{"compound": "clean Co(0001) surface", "system": "surface Co atom (bonded to 9 Co, and to 2 C of the adsorbate; 0.1 Å above the adsorbate-free surface's top heavy atom) beside intact adsorbed C2H4, coverage 1.19 per nm²", "method": "r2SCAN ΔSCF on r2SCAN+rVV10 geometries", "remark": "about the mean of a spin-split line", "Co 2p3/2 binding energy shift relative to the substrate peak [eV]": 0.07, "initial-state Co 2p3/2 chemical shift referenced to the substrate signal [eV]": -0.08, "ΔBE_final(Co 2p3/2) vs. substrate peak [eV]": 0.15}
{"compound": "product complex of the gas-phase protolysis Mo((CH3)3CN)2(N(CH3)2)2 + CH3OH → Mo((CH3)3CN)2(N(CH3)2)(CH3O) + HN(CH3)2", "system": "singlet", "method": "ωB97M-V//ωB97X-D3(BJ)", "remark": "not checked against measurements", "enthalpy relative to the separated reactants at 298 K [kJ/mol]": -65.4}
{"compound": "RuAl (ruthenium monoaluminide)", "space_group": "Pm-3m", "system": "Pd diffusing by the vacancy mechanism, starting from Pd on Al's site and a vacancy of Al, whose lowest pair has Pd moved to Ru's site", "method": "r2SCAN meta-GGA", "remark": "not checked against measurements; a structure wasn't relaxed in its final electronic state; a lower, disordered structure isn't counted; the vacancy wasn't relaxed in its final electronic state", "Eb(solute–vacancy), with Eb > 0 for attraction [eV]": 0.51}
{"compound": "monoclinic hafnium(IV) oxide", "system": "Cu interstitial defect (Cu_i), charge +1", "method": "r2SCAN meta-GGA", "Cu–O distance (4th nearest O atom) [Å]": 2.44, "k_stretch(Cu–O) for the 4th nearest O [eV/Å²]": 0.4, "Cu–O distance (5th nearest O atom) [Å]": 2.52, "k_stretch(Cu–O) for the 5th nearest O [eV/Å²]": -0.1, "Cu–O distance (6th nearest O atom) [Å]": 2.52, "k_stretch(Cu–O) for the 6th nearest O [eV/Å²]": -0.3}
{"compound": "clean W(110) surface", "system": "surface W atom (bonded to 10 W, and to Cl of the adsorbate; level with the adsorbate-free surface's top heavy atom; one of 4 alike) beside intact adsorbed Si2Cl6, coverage 0.88 per nm²", "method": "r2SCAN+rVV10", "remark": "at best metastable, as a reacted form is lower", "shortest W–W bond [Å]": 2.68, "longest W-W bond distance [Å]": 3.26, "surface–adsorbate W–Cl bond length [Å]": 2.82}
{"compound": "F on O's site in amorphous In-Ga-Zn oxide (In:Ga:Zn = 5:1:6)", "system": "at an O site originally bonded to Zn at 2.02 Å, In at 2.14 Å, Zn at 2.24 Å, In at 2.36 Å", "method": "HISS", "remark": "a learned potential made the glass; not checked against measurements; one site in one model", "Fermi level, counted upwards from the conduction band minimum, at which the ion takes two electrons and parts into a neutral O vacancy and a distant ion (charge +1) [eV]": 0.40}
{"compound": "N-vacancy–2F complex near the interface of an Al2SiO5 overlayer on GaN(0001)", "system": "1.5 Å into the GaN from interface 1, the Ga face, (0001), of GaN against Al2SiO5", "method": "HISS", "remark": "one site in one model; shallow levels aren't counted", "equilibrium defect charge state across the full band gap of GaN [e]": 1}
{"compound": "solid Ni(C11H25NPS)2 (C11H25NPS has SMILES CC(C)N=P([S-])(C(C)(C)C)C(C)(C)C)", "system": "molecular crystal, space group P21/c, 4 formula units per primitive cell", "method": "rev-vdW-DF2", "remark": "this method missed its lab check on differences between like compounds; this functional's sublimation energies depend on the pseudopotentials", "E_sub (no ZPE or thermal corrections) [kJ/mol]": 152.7, "estimated sublimation enthalpy ΔH_sub at 298 K (static ΔE_sub − 2RT) [kJ/mol]": 147.8, "energy required to separate the crystal into isolated molecules frozen at their crystal geometry [kJ/mol]": 159.3, "monomer relaxation energy E(optimized) − E(crystal geometry) [kJ/mol]": -6.5}
{"compound": "β-Si3N4(0001) surface terminated with 6.0 NH2 and 6.0 NH per nm²", "system": "band of the N-H stretch of hydrogen-bonded NH2 bonded to Hf and Si (the higher in wavenumber of 2 such; one mode per cell) at the reacting site after the step N-HfCl3* + NH3 → N-HfCl2(NH2)* + HCl (earlier: HfCl4 binds at N-H and loses Cl as HCl), 1.5 nm² cell", "method": "DFT (PBEsol)", "remark": "such values missed their lab check in r2SCAN+rVV10; the product may have lower forms", "harmonic frequency [cm-1]": 3227}
{"compound": "a single Ga adatom on bare InAs(110)", "method": "transition-state theory on r2SCAN+rVV10", "remark": "this method missed its lab check on barriers", "hopping rate per path in the easiest direction at 25 °C [s⁻¹]": 4.5e+08, "hopping rate per path in the easiest direction at 100 °C [s⁻¹]": 2.3e+09, "hopping rate per path in the easiest direction at 250 °C [s⁻¹]": 1.6e+10, "hopping rate per path in the easiest direction at 400 °C [s⁻¹]": 4.4e+10}
{"compound": "bare Au(111) surface", "system": "ordered monolayer of the phosphonic acid C6H7O3P (R-PO(OH)2 → RPO3* + H2, R = phenyl), 3.92 molecules per nm², 2 per cell", "method": "optB88-vdW on rev-vdW-DF2 geometries", "remark": "not checked against measurements; without the herringbone reconstruction", "grafting energy per molecule from the vapour onto the ungrafted surface (favourable when negative) [eV]": 0.69}
{"compound": "hydrolytic cleavage of the silicon–oxygen bond of the SiO2 model compound Si(OSiH3)2(OH)-OH facilitated by aqueous H3PO4", "system": "3 further explicit waters, etchant at 1 mol/L, associative path", "method": "PBE0-D3(BJ)/SMD//B3LYP-D4", "remark": "this method missed its lab check", "G(reactant complex) − G(separated reactants) at 25 °C [kJ/mol]": 4.3, "free energy of the Si–O bond-forming transition state TS1 relative to the isolated reactants at 25 °C [kJ/mol]": 71.0, "Gibbs free energy of the intermediate (adduct) relative to the separated reactants at 25 °C [kJ/mol]": 68.9, "ΔG(TS2, Si–O cleavage + 2 H transfers) vs. separated reactants at 25 °C [kJ/mol]": 77.3, "Gibbs free energy of the product complex relative to the separated reactants at 25 °C [kJ/mol]": 20.5}
{"compound": "amorphous In-Ga-O with In:Ga = 1:1", "system": "In atom (bonded to 5 O; 2.55 Å from the defect) at an O vacancy holding one H (charge -1; as H on metal; the missing O was bonded to 3 In and 1 Ga; nearest metals In at 1.6 Å, Ga at 1.7 Å, In at 2.4 Å, In at 2.4 Å and Ga at 3.6 Å)", "method": "HSE06 on r2SCAN geometries", "remark": "such values missed their lab check, which had only other elements; a learned potential made the glass; metals trap two of the electrons, and in HSE06 such forms are almost never as stable as charge +1", "indium-115 quadrupolar coupling C_Q [MHz]": -201}
{"compound": "individual Cr atom on the (100) surface of Al", "method": "transition-state theory on RPBE with r2SCAN+rVV10's prefactor", "remark": "the same calculation in r2SCAN+rVV10 missed its lab check on barriers; the prefactor is assumed, and may be tenfold off", "exchange rate per path with a surface atom at 25 °C [s⁻¹]": 2e+09, "exchange rate per path with a surface atom at 100 °C [s⁻¹]": 9.5e+09, "exchange rate per path with a surface atom at 250 °C [s⁻¹]": 5.5e+10, "exchange rate per path with a surface atom at 400 °C [s⁻¹]": 1.5e+11}
{"compound": "monoclinic zirconium(IV) oxide", "system": "complex formed by a Nb substitutional on Zr and a H interstitial defect (Nb_Zr–H_i), charge -1, spin 1/2, about C1 symmetry, nucleus: Nb with 1 H at 1.77 Å and 7 O at 2.08 to 2.34 Å, part of the defect and with the most spin", "method": "HSE06 hybrid DFT", "remark": "transition-metal guests' couplings missed their lab check; the orbital term is left out, and may be large", "anisotropic hyperfine constant b of ⁹³Nb (A∥ = a + 2b) [MHz]": -98.0}
{"compound": "a single Fe adatom on TiN(111), with a full layer of F in the places of the next N", "system": "unreacted with the surface", "method": "RPBE", "remark": "the same calculation in r2SCAN+rVV10 missed its lab check; rests on an intact structure that is metastable against reacting with the surface; an idealized termination", "Eb = E_slab + E_atom − E_slab+atom [eV]": 0.35}
{"compound": "low-density non-crystalline InGaZnO4 (mass density 4.75 g/cm³)", "system": "O atom (bonded to 2 In and 1 Zn; 2.68 Å from the defect) at an O vacancy (charge 0; the missing O was bonded to 2 In and 1 Ga; nearest metals In at 1.5 Å, Ga at 1.7 Å, Zn at 2.5 Å, In at 2.7 Å and Ga at 3.0 Å)", "method": "HSE06 on r2SCAN geometries", "remark": "such values missed their lab check; a learned potential made the glass; includes a lasting rearrangement of the glass", "¹⁷O NMR quadrupolar coupling parameter C_Q [MHz]": 4.80}
{"compound": "clean (100) surface of MgO", "system": "surface Mg atom (bonded to 4 O, and to 2 F of the adsorbate; level with the adsorbate-free surface's top heavy atom) beside the adsorbed product of the step WF6 → WF5* + F*, coverage 0.71 per nm²", "method": "HSE06 ΔSCF on r2SCAN+rVV10 geometries", "remark": "its lab check passed, but had no case like this; the product may have lower forms", "Mg 2p3/2 binding energy shift relative to the substrate peak [eV]": 0.71}
{"compound": "Si-site Sn at the (113) twin boundary in the C54 phase of TiSi2", "system": "most stable site, one solute atom per 0.72 nm², with a the shortest axis and c the longest", "method": "r2SCAN meta-GGA", "distance from the Sn solute to the nearest Si atom [Å]": 2.80, "distance from the Sn solute to the nearest Ti atom [Å]": 2.81, "atoms-in-molecules (AIM) charge of the Sn solute atom [e]": -0.10, "site volume of the Sn solute from Voronoi tessellation [Å³]": 17.3}
{"compound": "c-BN", "system": "Cu on B's site, charge -1, 1 unpaired electron, no free-carrier scattering, 1e20 defects/cm³", "method": "r2SCAN + T-matrix and Boltzmann transport", "remark": "this method missed its lab check on dopants that give free carriers; the defect's scattering is probably a little low; leaves out scattering by the defect's spin or reorientation; rough, as its electronic state depends on the k-points; the force constants are rough", "mean phonon scattering rate at 3 THz due solely to defect-induced IFC changes [ns⁻¹]": 0.42, "mean phonon scattering rate at 4 THz due solely to defect-induced IFC changes [ns⁻¹]": 1.5, "mean phonon scattering rate at 6 THz due solely to defect-induced IFC changes [ns⁻¹]": 10, "mean phonon scattering rate at 8 THz due solely to defect-induced IFC changes [ns⁻¹]": 69, "mean phonon scattering rate at 12 THz due solely to defect-induced IFC changes [ns⁻¹]": 240, "mean phonon scattering rate at 16 THz due solely to defect-induced IFC changes [ns⁻¹]": 140}
{"compound": "substitutional N on the O site at the (101)-oriented head-to-tail 90° domain wall of tetragonal PbTiO3", "system": "charge -1, defect at (0.5, 0.5, 0) of the non-polar parent's cell, one defect per 89 Å² of wall", "method": "LDA on r2SCAN+rVV10 geometries", "remark": "not checked against measurements; the periodic cell distorts the wall's potential step; uncorrected for its images' field, which can attract the wall", "binding energy of the defect to the domain wall, positive for attraction [eV]": -0.003, "abs(E_domain 1 − E_domain 2) of the defect [eV]": 0.065}
{"compound": "amorphous oxide with a metal composition of In:Ga:Zn = 1:4:1", "system": "O atom (bonded to 2 Ga and 1 Zn; 2.73 Å from the defect) at interstitial H (charge -1; as a hydroxyl; nearest metals Ga at 2.3 Å, Zn at 2.6 Å, Ga at 2.6 Å, In at 2.8 Å and Zn at 2.9 Å)", "method": "LAK on r2SCAN geometries", "remark": "such values missed their lab check; a learned potential made the glass; metals trap two of the electrons, and in HSE06 such forms are almost never as stable as charge +1; includes a lasting rearrangement of the glass", "¹⁷O NMR quadrupolar coupling parameter C_Q [MHz]": 5.30}
{"compound": "ZrF* dissociation into Zr* and F* on the Si-terminated ZrSi2 (021) slab, axes labelled so that c < a < b", "method": "r2SCAN+rVV10//rev-vdW-DF2", "remark": "this method puts whole depositions too far uphill", "ΔEr (each adsorbed species calculated separately) [eV]": 0.84}
{"compound": "amorphous oxide with a metal composition of In:Ga:Zn = 2:1:3", "system": "O atom (bonded to 2 In, 1 Ga and 2 Zn at 1.97 to 2.58 Å), defect-free, quenched sample 6", "method": "HSE06 on r2SCAN geometries", "remark": "such values missed their lab check; a learned potential made the glass", "¹⁷O NMR quadrupolar coupling parameter C_Q [MHz]": 1.80}